Compound	System	Functional	Remark	Maximum depth d_max of H below the topmost host atom (negative above it) [angstrom]	Projectile–W distance of closest approach [angstrom]	Largest kinetic energy acquired by a recoiling W atom of the target [eV]
bare W(110) surface	one impact of a neutral 25 eV H atom, normal incidence, impact parameter 0.87 Å to a topmost W and 0.84 Å to a second W 2.1 Å below the top, T = 0 K	r2SCAN molecular dynamics	one trajectory, not a mean; leaves out the loss to the electrons, which may be larger	6.05	0.86	0.45